First-principles data

| crystal | symmetry | system | method | result |
|---|---|---|---|---|
| Zn3HgS4 | Cm, no. 8 | at 0.5 GPa | Stillinger-Weber (force field) | lowest Γ-point phonon frequency excluding acoustic modes (imaginary reported as negative) 69.43 cm^-1 |
| Na2GeMoN4 | I-4, no. 82 | +0.8% [001] uniaxial strain | DFT-r2SCAN | lowest Γ-point phonon frequency excluding acoustic modes (imaginary reported as negative) 130.6 cm^-1; average ε_∞ 5.206; long-wavelength index of refraction (isotropic average) 2.282; birefringence (n_e − n_o) 0.037 |
| lanthanum orthotantalate | I41/amd, no. 141 | keeping the LaVO4 lattice | DFT-PBEsol | lowest Γ-point phonon frequency excluding acoustic modes (imaginary reported as negative) -88.15 cm^-1 |
| Pt2Nb | Fd-3m, no. 227 | keeping the NbCo2 lattice | DFT-HSE06 | lowest Γ-point phonon frequency excluding acoustic modes (imaginary reported as negative) -101.8 cm^-1 |